DFT results

According to r2SCAN, Ir2 Ru1 Ti3 (space group P4/mmm) has an electrons per atom (filled shells, Ti 3d) of 2.8, a band centre from the Fermi level (filled shells, Ti 3d) of -2.99 eV, an electrons per atom (filled shells, Ru 4d) of 7.4, a band centre from the Fermi level (filled shells, Ru 4d) of -3.26 eV, an electrons per atom (filled shells, Ir 5d) of 8.0 and a band centre from the Fermi level (filled shells, Ir 5d) of -3.78 eV.

According to r2SCAN, Ca2Au3Ga4Bi (space group P-4m2) has an electrons per atom (filled shells, Bi 6s) of 1.7, a band centre from the Fermi level (filled shells, Bi 6s) of -11.21 eV, an electrons per atom (filled shells, Bi 6p) of 3.3 and a band centre from the Fermi level (filled shells, Bi 6p) of -4.07 eV.